DFT results

compound & system & functional & remark & result \\
\hline
OSiO(ads) → SiO(ads) + O(ads) on Al$_{3}$Sc(111) with mixed Al/Sc termination & - & r2SCAN+rVV10//rev-vdW-DF2 & not checked against measurements & ΔE of reaction with adsorbates at infinite separation -0.23 eV \\
the reaction CH3CH2CH2CH3* → CH3CH2CH2CH2* + H* on Co/Si-terminated CoSi(100) & - & optB88-vdW//rev-vdW-DF2 & not checked against measurements & ΔE of reaction with adsorbates at infinite separation 0.16 eV \\
otherwise bare Si(001)-(2×1) & reaction PHC(CH3)3* → PH* + H* + CH2C(CH3)2(g) (β-hydride elimination; the group's β H atom goes to a surface Si atom that is three or more bonds from its site) at the two atoms of one dimer (Si-PHC(CH3)3 and Si-H), 2.36 nm² slab cell & RPBE//r2SCAN+rVV10 & not checked against measurements; the surface rearranged as it relaxed & overall reaction energy, products separated -0.08 eV; ΔE(ads. products), pre-desorption reaction energy 0.10 eV; energy needed to release the adsorbed product into the gas phase -0.18 eV \\
amorphous HfO$_{2}$ with 6.7 OH/nm² & reaction [C6H6N]* + Hf(OtBu)4 → OtBu* + [C6H6N]Hf(OtBu)3 (Hf(OtBu)4 = tetrakis(tert-butoxo)hafnium) at a full inhibitor layer of aniline (bound by aniline + OH* → C6H6N* + H2O; 4.2 per nm²), less one molecule per cell,, lateral cell area: 1.19 nm² & ωB97M-V//r2SCAN+rVV10 & not checked against measurements; one patch of a glass that a learned potential made & reaction energy before product desorption, relative to the separated reactants 0.07 eV; reaction energy between isolated reactants and isolated products 0.17 eV \\
the reaction Al(N(CH3)2)Cl* → AlCl* + N(CH3)2* on Al-terminated θ-CuAl2(001) & - & optB88-vdW//rev-vdW-DF2 & this method puts whole depositions too far uphill & ΔE of reaction with adsorbates at infinite separation 0.85 eV \\
reaction Al(Me-amd)(CH3)2* → Al(CH3)2* + Me-amd* on Ru(0001) & Me-amd: N,N'-dimethylacetamidinate & RPBE//rev-vdW-DF2 & this method puts whole depositions too far uphill; a bond is so stretched that an adsorbate may be little more than its pieces & ΔE of reaction with adsorbates at infinite separation -0.30 eV \\
bare TiN(100) & reaction SiMe3(NMe2) → C5H14NSi* + H* (by C-H scission, on the surface's metal atoms; SiMe3(NMe2) = (dimethylamino)trimethylsilane), 1.16 nm² cell & optB88-vdW//r2SCAN+rVV10 & not checked against measurements & reaction energy before product desorption, relative to the separated reactants -0.81 eV \\
hydrogen-covered silicon (001)-2×1 surface with a single germanium atom in the nearest like top-layer site without a bond to the reaction site & reaction H* + H* → H2(g) (recombinative desorption) at the two atoms of one dimer (Si-H and Si-H), 2.36 nm² slab cell & HSE06-D3(BJ)//r2SCAN+rVV10 with a CCSD(T) cluster correction & not checked against measurements & overall reaction energy, products separated 2.19 eV; ΔE(ads. products), pre-desorption reaction energy 2.15 eV; energy needed to release the adsorbed product into the gas phase 0.05 eV \\
amorphous Al2O3 with 7.2 OH per nm² & reaction MoF6 → MoF5* + F* at a full inhibitor layer of butylphosphonic acid (bound by BuPO3H2 + OH* → PC4H10O3* + H2O; 5.4 per nm²), less one molecule per cell,, 1.11 nm² cell & HSE06-D3(BJ)//r2SCAN+rVV10 & not checked against measurements; one patch of a glass that a learned potential made; the reference layer relaxed to a lower form; the slab has a lower form & reaction energy before product desorption, relative to the separated reactants -0.99 eV \\
surface reaction SiI$_{3}$N(C(CH$_{3}$)(NCH(CH$_{3}$)$_{2}$))(CH(CH$_{3}$)$_{2}$)(ads) → SiI$_{2}$N(C(CH$_{3}$)(NCH(CH$_{3}$)$_{2}$))(CH(CH$_{3}$)$_{2}$)(ads) + I(ads) on CoSi$_{2}$(111) (Si termination) & - & r2SCAN+rVV10//rev-vdW-DF2 & not checked against measurements; a lower, chelated state may have been missed & ΔE of reaction with adsorbates at infinite separation -2.53 eV \\
the reaction Ta((CH3)3CN)N* → Ta((CH3)3CN)* + N* on N-terminated ε-TaN(10-11) & - & r2SCAN+rVV10//rev-vdW-DF2 & this method puts whole depositions too far uphill & ΔE of reaction with adsorbates at infinite separation 0.90 eV \\
bare (111) face of copper & reaction HfCp(NMe2)3 → C11H22HfN3* + H* (by C-H scission; HfCp(NMe2)3 = (cyclopentadienyl)tris(dimethylamido)hafnium) at a full inhibitor layer of hexafluoroacetylacetone (enol) (bound by Hhfac → C5HO2F6* + ½ H2; 2.7 per nm²), less one molecule per cell,, lateral cell area: 1.48 nm² & optB88-vdW//r2SCAN+rVV10 & not checked against measurements; a product has no bond to the surface, and might desorb; the inhibitors move aside, over an unknown barrier & reaction energy before product desorption, relative to the separated reactants -1.17 eV \\